Computed values

crystal & space group & system & functional & remark & result \\
\hline
gas-phase reaction TeH(NiPr2) → TeH(NHiPr) + propene & - & - & r²SCAN-D4//PBE0-D3(BJ) & not checked against measurements & ΔH(298 K) of reaction 64.0 kJ/mol \\
Nb lattice-matched in-plane to an Re(0001) substrate & - & 2 monolayers & r²SCAN+rVV10 & - & surface work function 5.12 eV; shortest bond from the contact layer to a substrate Re atom 2.79 Å; Bader atomic charge averaged over the first layer 0.32 e; absolute value of the Hirshfeld-projected spin moment per atom, top layer 0.00 Bohr magnetons; d-band center of the top layer relative to the Fermi level 0.84 eV \\
Si0.5Ge0.5(100)-(2×1), with one H on each dimer atom & - & etch step (*Ge)2(*SiH)GeF + HF(g) → (*Ge)(*SiH)GeF2 + *GeH (HF breaking the Ge-Ge back bond), 1.22 nm² cell & ωB97M-V//r²SCAN+rVV10 & r2SCAN+rVV10 missed its lab check on barriers; one random arrangement of the alloy & activation barrier relative to the adsorbed state 1.93 eV; saddle-point energy relative to the separated reactants 1.39 eV; reverse barrier 1.41 eV \\
the reaction N2* → 2 N* on Si-terminated tetragonal WSi2(112) & - & - & harmonic transition-state theory on rev-vdW-DF2 & this method missed its lab check on barriers; the surface itself rearranges & decadic logarithm of the forward rate coefficient in s⁻¹ at 200 °C -1.2; decadic logarithm of the forward rate coefficient in s⁻¹ at 300 °C 0.6; decadic logarithm of the forward rate coefficient in s⁻¹ at 400 °C 1.8; log10 kb (s⁻¹ per site, unit coverages) at 300 °C -11.5; log10 of the reaction probability per incident gas molecule at 300 °C -11.6 \\
single Ru adatom on Ta-substituted Co(0001) (Ta in 1/4 of the top layer) & - & - & RPBE & the added element's arrangement is assumed & energy change on exchange with a surface atom -0.184 eV \\
cubic Al3Sc & Pm-3m & F_i diffusion, F2 pressure of 1 bar, dilute limit assumed, compound phases excluded & RPBE + harmonic transition-state theory on rescaled r²SCAN geometries and vibrations & not checked against measurements; beyond the dilute limit, so only a formal value & log₁₀[Φ/(atoms m⁻¹ s⁻¹)] at 100 °C 33.2; log₁₀[Φ/(atoms m⁻¹ s⁻¹)] at 400 °C 26.7; log₁₀[Φ/(atoms m⁻¹ s⁻¹)] at 800 °C 23.8 \\
In-Zn-O in the amorphous phase (In:Zn at. ratio 5:1) & - & In atom (bonded to 6 O; 2.61 Å from the defect) at interstitial H (charge +1; as a hydroxyl; nearest metals In at 2.4 Å, Zn at 2.5 Å, In at 2.6 Å, Zn at 2.9 Å and In at 3.2 Å) & LAK on r²SCAN geometries & such values missed their lab check, which had only other elements; a learned potential made the glass & C_Q(¹¹⁵In) 113 MHz \\
α-Al2O3 & R-3c & As atom occupying an Al lattice site (As_Al), charge +2, atom: O with 1 As at 1.80 Å and 3 Al at 1.93 to 2.12 Å, 1.8 Å from the defect & HSE06 ΔSCF on r²SCAN geometries & such values missed their lab check & O 1s binding energy shift with respect to the pristine bulk 1.73 eV \\
Br-doped ZnO (P63mc, 6.25% of O sites substituted, 2.6×10²¹ cm⁻³) & - & neutral dopants arranged periodically, fixed undoped r2SCAN cell, without spin-orbit interaction & DFT-r2SCAN & the same calculation in HSE06 missed its lab check & theoretical doping-induced band gap change between the host-like band edges -0.035 eV \\
gadolinium- and titanium-doped Pca2_1 Hf0.5Zr0.5O2 with the two dopants on 12.5% and 6.25% of the cation sites respectively and 3.12% of the O sites vacant for charge compensation & - & zero external stress, random alloy modelled by one Hf13Zr13Gd4Ti2O62 SQS & r²SCAN+rVV10 & not checked against measurements; the polar phase is strongly distorted & bulk modulus (Voigt–Reuss–Hill average) 209 GPa; modulus of rigidity (Hill average) 91 GPa \\
amorphous Si3N4 with 4.3 NH2 and 4.3 NH per 100 Å² of surface & - & reaction N-H* + HfCl4 → N-HfCl3* + HCl at a full inhibitor layer of butanoic acid (bound by nPrCOOH + NH2* → C4H7O2* + NH3; 4.3 per nm²), surface cell area 1.16 nm² & ωB97M-V//r²SCAN+rVV10 & not checked against measurements; from a constrained structure, not a true saddle; its edge-sharing tetrahedra may be unusually reactive; one patch of a glass that a learned potential made; the slab has a lower form; the true top may be higher & ΔE‡ relative to the separated reactants 0.18 eV; activation energy from the adsorbed state 1.60 eV; ΔETS, inhibited minus uninhibited surface, each at its best site 1.51 eV \\
underdense amorphous InGaZnO4 of density 4.75 g/cm³ & - & In atom (neighbours O at 2.10, 2.14, 2.15, 2.20, 2.24 and 2.42 Å; nearest metal In at 3.15 Å; 2.69 Å from the defect) at interstitial H (charge +1; as a hydroxyl; nearest metals In at 2.6 Å, In at 2.7 Å, Zn at 3.0 Å, Zn at 3.6 Å and Zn at 3.8 Å) & LAK ΔSCF on r²SCAN geometries & not checked against measurements; a learned potential made the glass; without the cell's charged background, about 0.2 eV higher per unit of positive charge & core-electron binding energy shift ΔCEBE of In 3d from the In mean in the defect-free film 0.37 eV \\
(Ca, Sn)-codoped w-AlN with Ca on 8.33% and Sn on 8.33% of cation sites & - & zero pressure, one Al40Ca4Sn4N48 SQS, single-domain state & DFT-HSE06 & not checked against measurements & e33 1.51 C m⁻²; e31 -0.61 C m⁻²; e15 -0.38 C m⁻²; e31,f piezoelectric coefficient of a substrate-clamped film -1.14 C m⁻² \\
amorphous In-Ga-Zn oxide (In:Ga:Zn = 1:3:2) & - & Ga atom (bonded to 4 O; 3.87 Å from the defect) at an O vacancy holding two H (charge 0; as two H on metals; the missing O was bonded to 2 In and 1 Ga; nearest metals In at 1.8 Å, Ga at 1.8 Å, In at 2.3 Å, Ga at 3.1 Å and Ga at 3.2 Å) & DFT-r2SCAN & such values missed their lab check; a learned potential made the glass; the sign means little, as η is near 1 & C_Q(⁷¹Ga) -19.1 MHz; quadrupolar asymmetry parameter ηQ 1 \\
gas-phase reaction BiH2(OtBu) → BiH + tBuOH & - & - & ωB97M(2)//PBE0-D3(BJ) & not checked against measurements; the products need a change of spin & Δ‡H at 298 K (one step) 145.6 kJ/mol \\
Co(CH3CH(CH3)NC(CH3)NC(CH3)CH3) adsorbate on CoSi(100) with mixed Co/Si termination & - & - & rev-vdW-DF2 & - & total net Bader charge summed over the adsorbate atoms -0.87 e; ΔΦ upon adsorption (1 adsorbate per 1.56 nm²) -1.00 eV; highest-frequency harmonic mode of the adsorbate 3058 1/cm \\
OH-terminated α-cristobalite SiO2(101) bearing 4.9 single Si–OH groups per square nanometer & - & intact adsorbed Hf(MeCp)2Me(OMe), areal coverage of 0.61 per square nanometer & r²SCAN on r²SCAN+rVV10 geometries & - & E_vac(with adsorbate) − E_vac(without adsorbate) -0.46 eV \\
In-Ga-O in the amorphous phase (In:Ga at. ratio 1:5) & - & In atom (neighbours O at 2.05, 2.06, 2.11, 2.19 and 2.27 Å; nearest metal Ga at 3.24 Å; 4.85 Å from the defect) at an O vacancy holding two H (charge +1; as H2; the missing O was bonded to 1 In and 2 Ga; nearest metals Ga at 1.9 Å, Ga at 2.2 Å, In at 2.4 Å, Ga at 3.3 Å and Ga at 3.6 Å) & DFT-r2SCAN & a learned potential made the glass; this form is never the stable one in HSE06 & s-projected atomic spin population (PAW sphere) 0.006 electrons; p-projected spin density integrated over the atomic PAW sphere 0.002 electrons; d contribution to the atomic spin moment inside the PAW sphere 0.000 electrons \\
the gas-phase dissociative electron attachment e⁻ + MnBr2 → MnBr⁻ + Br & - & - & PBE0-D3(BJ)//ωB97X-D3(BJ) & not checked against measurements & thermochemical threshold Eth(0 K) 2.63 eV \\
InF3 (01-12) & - & reaction In* + F* + Zn(C2H5)2(g) → In(C2H5)* + ZnF(C2H5)(g) at a top In atom (originally bonded to 6 F), 1.17 nm² supercell & HSE06-D3(BJ)//r²SCAN+rVV10 & not checked against measurements; a state may be metastable & ΔE of ligand uptake 0.17 eV \\
second transition state in the aqueous cleavage of the Si-H bond of SiH(GeH3)2-H (a cluster model of SiGe) by HF & - & 3 further explicit waters, etchant at 1 mol/L, associative path; at this point: Si-H breaks and H transfer & B3LYP-D4/C-PCM & - & Si–H distance to the leaving group 1.779 Å; abs(ν_imag) 964 1/cm \\
gas-phase protolysis Si(CH3)3(N(CH3)2) + HCl → SiCl(CH3)2(N(CH3)2) + CH4 & - & - & ωB97M-V//ωB97X-D3(BJ) & - & transmission coefficient κ (Eckart tunneling, highest TS, 100 °C) 1.1; transmission coefficient κ (Eckart tunneling, highest TS, 200 °C) 1.1; transmission coefficient κ (Eckart tunneling, highest TS, 300 °C) 1; transmission coefficient κ (Eckart tunneling, highest TS, 400 °C) 1 \\
Ta4N5 & I4/m & Co migration by the interstitial mechanism & DFT-r2SCAN & not checked against measurements; a lower path may be missing & migration energy for three-dimensional diffusion 4.77 eV; formation energy of the highest transition state for Co migration, referenced to bulk Co 6.55 eV \\
In-Ga-Zn oxide (amorphous, 4:1:1 metal atomic ratio) & - & O atom (bonded to 4 In; 3.10 Å from the defect) at interstitial H (charge -1; as H on metal; nearest metals In at 1.8 Å, In at 1.9 Å, Zn at 3.1 Å, In at 3.3 Å and Ga at 3.3 Å) & DFT-r2SCAN & such values missed their lab check; a learned potential made the glass; usually not the lowest form at this charge & C_Q(¹⁷O) 2.53 MHz; quadrupolar asymmetry parameter ηQ 0.89 \\